Simulation summary

L12 TiCo3 (Pm-3m) / GGA-PBE / wavenumber of the lowest-lying optical phonon at the Brillouin zone centre (negative if imaginary): 176.3 cm^-1
platinum ditelluride (P-3m1), uniaxially strained by +3% along [0001], zero transverse strain / LDA / density of states within about 0.2 eV of the Fermi energy: 0.427 states/eV per atom / ⟨vF⟩: 5.345 10⁵ m/s
Be2SeS (P-4m2) / GGA-PBE / cell volume per atom: 15.9 Å³/atom
SnMoO4F2 (Pmmm), at 4 GPa / PET-MAD-S 1.6 (machine-learned potential) / cell volume per atom: 14.8 Å³/atom